## alpha-alumina, $\mathrm{Re_{Al}}$, charge -1, spin 1/2, about C1 symmetry, nucleus: Al with 6 O at 1.85 to 2.00 Å, 3.55 Å from the atom with the most spin
HSE06 hybrid DFT results
quadrupole coupling eQVzz/h of ²⁷Al: -5.40 MHz
field-gradient asymmetry η: 0.32
net spin on the atom (in its Voronoi cell): 0.004 electrons
net s spin on the atom (in its PAW sphere): 0.002 electrons
net p spin on the atom (in its PAW sphere): 0.002 electrons
net d spin on the atom (in its PAW sphere): 0.001 electrons

## aluminum nitride, $\mathrm{Li_{Al}}$–$\mathrm{S_{N}}$ complex, charge 0, spin 1/2, about Cs symmetry, nucleus: Al with 4 N at 1.89 to 1.90 Å, 2.82 Å from the atom with the most spin
r2SCAN on HSE06 geometries results
quadrupole coupling eQVzz/h of ²⁷Al: 1.64 MHz
net spin on the atom (in its Voronoi cell): -0.004 electrons